| compound | case | method | remark | reaction energy for chemisorption from the gas, with reaction at the surface (negative = exothermic) [eV] |
|---|---|---|---|---|
| Hf(NEt2)4 adsorbed on amorphous HfO2 with 6.7 OH per nm² | coverage 0.42 per nm², reacted: HfC16H41N4 (with H from the surface, on O) | HSE06-D3//r²SCAN+rVV10 | not checked against measurements; one small patch, and a learned potential made the glass; other products may be lower | -2.29 |
| AlMe3 adsorbed on amorphous SiO2 with 4.1 F per nm² | coverage 0.69 per nm², reacted: split into AlC2H6 (on F and O) and CH3 (on Si), 1 Al-C bond opened | ωB97M-V//r²SCAN+rVV10 | not checked against measurements; one small patch, and a learned potential made the glass; counts from the monomer, though the vapour can be largely dimers; the surface is metastable, as it has a lower form; other products may be lower | -2.21 |
| COS adsorption on Si(100)-2×1 with a single H on each atom of every dimer | coverage 0.85 per nm², reacted: its S on 1 Si, its C on 1 Si, inserted into a surface bond, and in the surface 1 Si-Si bond opened | RPBE-D3//r²SCAN+rVV10 | not checked against measurements; other products may be lower | -0.21 |
| adsorption system of CH<sub>2</sub> on hydroxylated Al<sub>2</sub>O<sub>3</sub>(0001) (α phase), 15.3 bridging OH nm^-2 | coverage 0.73 per nm², reacted: CH3 (with H from the surface, on O) | rev-vdW-DF2//r²SCAN+rVV10 | not checked against measurements; other products may be lower | -4.06 |
| clean c-TaN(100) substrate, distorted, after HBr adsorption | coverage 0.65 per nm², reacted: split into Br (on Ta) and H (on Ta), 1 Br-H bond opened | rev-vdW-DF2 | the same calculation in r2SCAN+rVV10 missed its lab check; the thin slab distorts; the surface is metastable, as it has a lower form | -2.61 |